Calculated properties

Compound & Space group & Theory & Result \\
\hline
Ba$_{2}$Cu$_{3}$ZnGe$_{4}$ & #115 & DFT (r2SCAN) & reflectance at 450 nm 42 %; reflectance at 550 nm 40 %; reflectance at 633 nm 48 %; reflectance at 650 nm 49 % \\
SrIn$_{2}$Bi & #123 & r²SCAN+rVV10 & average QTAIM charge of Sr 1.30 e; average QTAIM charge of In -0.21 e; average QTAIM charge of Bi -0.88 e \\
SrSe2 & I4/mcm & r²SCAN+rVV10 & bulk modulus B 47 GPa \\
Sr$_{2}$GaNbO$_{6}$ & #12 & DFT (r2SCAN) & absolute value of the nuclear quadrupole coupling constant of gallium 0.848 MHz; position of the highest-frequency peak in the gallium NQR spectrum 0.429 MHz; niobium electric field gradient (V$_{zz}$) 0.52 ×10²¹ V/m²; asymmetry parameter η of the Nb EFG tensor 0.36; absolute value of the nuclear quadrupole coupling constant of niobium 4.03 MHz; position of the highest-frequency peak in the niobium NQR spectrum 0.664 MHz \\
CsHgNiF$_{6}$ & #74 & r²SCAN+U & formation energy per atom -2.13 eV/atom \\
SrIr & #63 & DFT (r2SCAN) & Re ε$_{r}$ at 633 nm wavelength 7.9; dielectric loss factor ε″ at 633 nm wavelength 10 \\
CaNiZn & #62 & DFT (r2SCAN) & Re ε$_{r}$ at 633 nm wavelength -11; dielectric loss factor ε″ at 633 nm wavelength 19 \\
Ca$_{2}$MnTaO$_{6}$ & #2 & r²SCAN+U & bulk modulus B 164 GPa \\
Li$_{4}$MgPt$_{2}$Al & #115 & DFT (r2SCAN) & magnesium electric field gradient (V$_{zz}$) -0.06 ×10²¹ V/m²; asymmetry parameter η of the Mg EFG tensor 0.00; absolute value of the nuclear quadrupole coupling constant of magnesium 0.301 MHz; position of the highest-frequency peak in the magnesium NQR spectrum 0.090 MHz; aluminum electric field gradient (V$_{zz}$) 0.23 ×10²¹ V/m²; asymmetry parameter η of the Al EFG tensor 0.00 \\
YAu$_{6}$In & #12 & DFT (r2SCAN) & ρλ along the worst axis 20.6 ×10⁻¹⁶ Ω m² \\
BaNb$_{2}$V$_{2}$O$_{11}$ & #166 & DFT (r2SCAN) & barium electric field gradient (V$_{zz}$) -15.9 ×10²¹ V/m²; asymmetry parameter η of the Ba EFG tensor 0.00; absolute value of the nuclear quadrupole coupling constant of barium 90.9 MHz; position of the highest-frequency peak in the barium NQR spectrum 45.5 MHz; niobium electric field gradient (V$_{zz}$) -1.37 ×10²¹ V/m²; asymmetry parameter η of the Nb EFG tensor 0.00 \\
C3H3O2Br & Cmc21 & r²SCAN+rVV10 & formation energy per atom -0.40 eV/atom \\
C$_{20}$H$_{12}$Ag$_{2}$O$_{4}$ & #15 & r²SCAN+rVV10 & NN H–C separation 1.08 angstrom; NN C–O separation 1.26 angstrom; smallest carbon–carbon separation d$_{min}$ 1.39 angstrom; NN Ag–O separation 2.18 angstrom \\
Y$_{5}$Ga$_{4}$ & #12 & DFT (r2SCAN) & C$_{44}$ 64.6 GPa; C$_{55}$ 40.4 GPa; C$_{66}$ 53.5 GPa; C$_{15}$ -11.7 GPa; C$_{25}$ 7.7 GPa; C$_{35}$ -18.9 GPa \\
Pd$_{3}$Bi & #59 & DFT (r2SCAN) & absorption cross section per particle volume (C$_{abs}$/V) for a small sphere immersed in water, 400 to 700 nm 17 μm²/μm³; absorption cross section per particle volume (C$_{abs}$/V) for a small sphere immersed in water, 700 to 1350 nm 4.8 μm²/μm³ \\
CsCuNiCl$_{6}$ & #5 & hybrid DFT (HSE06) & computed smallest direct band-gap energy E$_{g}$,dir 1.09 eV \\
Ca$_{2}$Ni$_{4}$Sb$_{3}$As & #115 & DFT (r2SCAN) & Drude plasma energy ħΩ_p 3.73 eV; rms Fermi velocity ⟨v_F²⟩^(1/2) 4.43 ×10⁵ m/s; ρ$_{0}$ × λ 17.2 ×10⁻¹⁶ Ω m²; ω$_{p}$,min 2.86 eV; largest principal value of ω$_{p}$ 4.10 eV; best-axis ρλ 14.5 ×10⁻¹⁶ Ω m² \\
LiTbGe & #189 & DFT (r2SCAN) & Tb 5d contribution to N(E$_{F}$) in states per eV per Tb atom 0.052; Ge 4s contribution to N(E$_{F}$) in states per eV per Ge atom 0.00; Ge 4p contribution to N(E$_{F}$) in states per eV per Ge atom 0.053 \\
La2Co2In & Pbam & DFT (r2SCAN) & mean Bader basin volume V$_{Bader}$ of La 23.6 Å^3; mean Bader basin volume V$_{Bader}$ of Co 19.6 Å^3; mean Bader basin volume V$_{Bader}$ of In 31.8 Å^3 \\
Ca$_{2}$RuPt$_{3}$Ge$_{4}$ & #115 & DFT (r2SCAN) & electronic density of states at the Fermi level N(E$_{F}$) 0.38 per eV per atom \\
Cs$_{2}$Er$_{2}$NpSe$_{6}$ & #12 & r²SCAN+rVV10 & V/N 33.9 Å³/atom \\
Y$_{2}$ZnSb & #38 & r²SCAN+rVV10 & ρλ along the worst axis 38.2 ×10⁻¹⁶ Ω m² \\
VMn$_{2}$CoIr$_{2}$Ga$_{2}$ & #115 & DFT (r2SCAN) & mean Bader basin volume V$_{Bader}$ of V 10.6 Å^3; mean Bader basin volume V$_{Bader}$ of Mn 10.5 Å^3; mean Bader basin volume V$_{Bader}$ of Co 11.8 Å^3; mean Bader basin volume V$_{Bader}$ of Ir 20.2 Å^3; mean Bader basin volume V$_{Bader}$ of Ga 11.7 Å^3 \\
Ti4Ta2Nb5 & P-1 & DFT (r2SCAN) & mean Bader basin volume V$_{Bader}$ of Ti 12.8 Å^3; mean Bader basin volume V$_{Bader}$ of Ta 21.4 Å^3; mean Bader basin volume V$_{Bader}$ of Nb 20.2 Å^3 \\
SrRhIrO$_{6}$ & #149 & DFT (r2SCAN) & magnitude of m$_{s}$(Rh) with SOC 0.52 μB; magnitude of m$_{s}$(Ir) with SOC 0.74 μB \\
BaLa$_{5}$In$_{6}$ & #10 & DFT (r2SCAN) & bulk modulus B 40 GPa \\
Pt$_{8}$Ga$_{2}$As & #123 & DFT (r2SCAN) & unscreened Drude plasma frequency ħω_p 2.72 eV; lowest bulk plasmon energy 21.47 eV; −Re(ε)/Im(ε) at a wavelength of 633 nm 0.03; α$_{s}$ (opaque sample) 38 %; daylight transmission at 10 nm thickness 10 %; hyperbolic bandwidth 0.00 eV \\
Ca$_{2}$YPt$_{3}$ & #65 & DFT (r2SCAN) & Drude plasma energy ħΩ_p 5.30 eV; rms Fermi velocity ⟨v_F²⟩^(1/2) 7.89 ×10⁵ m/s; ρ$_{0}$ × λ 14.5 ×10⁻¹⁶ Ω m²; ω$_{p}$,min 5.20 eV; largest principal value of ω$_{p}$ 5.36 eV; best-axis ρλ 13.8 ×10⁻¹⁶ Ω m² \\
ordered RuAs$_{1.5}$P$_{0.5}$ & #6 & DFT (r2SCAN) & m$_{e}$* (5° from a*) 0.49 m_0; electron mass parallel to the b-axis 0.70 m_0; electron effective mass along a direction 5° from [001] 2.0 m_0 \\
C$_{2}$H$_{6}$SeSCl$_{2}$ & #4 & r²SCAN+rVV10 & NN C–H separation 1.09 angstrom; NN C–S separation 1.79 angstrom; NN Se–S separation 2.27 angstrom; NN Se–Cl separation 2.35 angstrom \\
C$_{12}$H$_{15}$NO$_{8}$S & #4 & r²SCAN+rVV10 & computed smallest direct band-gap energy E$_{g}$,dir 5.27 eV \\
CsMnMoCl$_{6}$ & #149 & r²SCAN+U+rVV10 & net magnetization 0.89 μB per atom \\